First-principles data

According to LC-ωPBE-D3(BJ)/SMD//B3LYP-D4, the HF-promoted cleavage of the Si–F bond by H2O in aqueous Si(OSiH<sub>3</sub>)<sub>2</sub>(OH)–F (a model cluster for fluorinated SiO<sub>2</sub>) (with 3 extra explicit water molecules and 1 M etchant, via an associative route) (remark: this method missed its lab check; in ωB97M-V/SMD it lies below a neighboring minimum, so is no barrier from that side) has a Gibbs free energy change from the isolated reactants to the second transition state (hydrogen transfer) at 25 °C of 57.0 kJ mol⁻¹.

At the HSE06-D3(BJ)//r2SCAN+rVV10 level, the reaction SiH3CH3(g) → SiH2CH3* + H* (dissociative adsorption) at the two atoms of the upper terrace's last dimer (bare Si and bare Si) on otherwise H-covered Si(001)-2×1 with rebonded SB steps (4.73 nm² cell) (remark: r2SCAN+rVV10 missed its lab check on barriers) shows an activation barrier from the adsorbed state of 0.15 eV, a TS energy vs. separated reactants of -0.27 eV, a reverse activation energy of 2.12 eV and a maximum uphill energy along the reaction pathway, from any state to any later one of 0.15 eV.